DFT results

[r2SCAN+rVV10] CsBaAcCl₆ in No. 163: abs(CQ) for Cl = 3.49 MHz, highest nuclear quadrupole resonance frequency of chlorine = 1.99 MHz
[r2SCAN+U] hollandite-type MnO₂: mean Mn Bader volume = 6.7 Å³, mean O Bader volume = 12.4 Å³
[r2SCAN+U] PuVO₃ in No. 2: E_form = -3.09 eV atom⁻¹
[r2SCAN+rVV10] Rb₂BeSnTe₄ in No. 70: energy above the convex hull = 69 meV per atom, cohesive energy = 3.06 eV atom⁻¹, mass density = 4.44 g cm⁻³, formation energy per atom including spin-orbit coupling = -0.676 eV atom⁻¹
[r2SCAN] V3Cr3Si2 in R32: zz component of the V electric-field-gradient tensor in its principal axis system = 1.82 ×10²¹ V/m², EFG asymmetry (V) = 0.04, abs(CQ) for V = 2.29 MHz, highest nuclear quadrupole resonance frequency of vanadium = 0.491 MHz, zz component of the Cr electric-field-gradient tensor in its principal axis system = 2.13 ×10²¹ V/m², EFG asymmetry (Cr) = 0.00
[r2SCAN] VBO₄ in No. 2: number of 3d electrons per vanadium atom in filled states = 2.9, centre of gravity of the occupied V 3d states with respect to the top of the valence band = -3.51 eV, number of 2p electrons per boron atom in filled states = 0.9, centre of gravity of the occupied B 2p states with respect to the top of the valence band = -5.26 eV, number of 2p electrons per oxygen atom in filled states = 4.8, centre of gravity of the occupied O 2p states with respect to the top of the valence band = -2.71 eV
[r2SCAN] calcite LuBO₃ in No. 167: number of 2p electrons per oxygen atom in filled states = 4.9, centre of gravity of the occupied O 2p states with respect to the top of the valence band = -2.82 eV
[r2SCAN+rVV10] La₆Sb₃As₂P in No. 12: interband imaginary permittivity ε″ at 0.5 eV = 8.1, interband imaginary permittivity ε″ at 0.75 eV = 12, interband imaginary permittivity ε″ at 1 eV = 11, interband imaginary permittivity ε″ at 1.25 eV = 10, interband imaginary permittivity ε″ at 1.5 eV = 11, interband imaginary permittivity ε″ at 2 eV = 8.1
[HSE06] CeThTiN₄ in No. 63: calculated electronic band gap = 1.08 eV
[r2SCAN] Y₈PdAg₂ in No. 12: saturation magnetization = 0.047 T, P(EF) = 0.0 %
[r2SCAN] Cs₂MgU₃O₁₂ in No. 166: resistivity–mean free path product along the worst axis = 72.8 ×10⁻¹⁶ Ω m², spin polarization P of the electric current = -5 %
[r2SCAN] Mg2Ru2Ge in P4/mbm: bare conduction-electron plasma energy Ep = 3.48 eV, lowest of the three principal unscreened plasma energies = 2.99 eV, lowest volume plasmon energy Ep = 17.31 eV, solar absorptance αs (opaque) = 49 %, visible light transmittance of a 10 nm film = 28 %, hyperbolic window width = 0.25 eV
[r2SCAN] YPdZnGe₂ in No. 119: interband imaginary permittivity ε″ at 0.5 eV = 1.4, interband imaginary permittivity ε″ at 0.75 eV = 10, interband imaginary permittivity ε″ at 1 eV = 46, interband imaginary permittivity ε″ at 1.25 eV = 36, interband imaginary permittivity ε″ at 1.5 eV = 28, interband imaginary permittivity ε″ at 2 eV = 17
[r2SCAN] CrPt₁₂Sn₃ in No. 123: magnetization M = 0.20 μB/atom
[r2SCAN] ordered ZnIn₀.₅Ga₀.₅ in No. 63: number of 4s electrons per gallium atom in filled states = 1.5, occupied Ga 4s band centre relative to EF = -6.20 eV, number of 4p electrons per gallium atom in filled states = 2.8, occupied Ga 4p band centre relative to EF = -3.47 eV
[r2SCAN+rVV10] Fe₃GeTe₂ in No. 194: bare conduction-electron plasma energy Ep = 3.24 eV, lowest of the three principal unscreened plasma energies = 2.06 eV, lowest volume plasmon energy Ep = 18.46 eV, solar absorptance αs (opaque) = 51 %, visible light transmittance of a 10 nm film = 26 %, hyperbolic window width = 0.00 eV